| crystal | space group | functional | formation energy [eV per atom] |
|---|---|---|---|
| C12H12N2O16Yb2 | P-1 | r²SCAN+rVV10 | -1.1 |
| BaNiCuSi | P-3m1 | r2SCAN meta-GGA | -0.4 |
| TlAg2RuCl6 | R-3 | r²SCAN+rVV10 | -0.8 |
| TbOsB4 | Pbam | r2SCAN meta-GGA | -0.6 |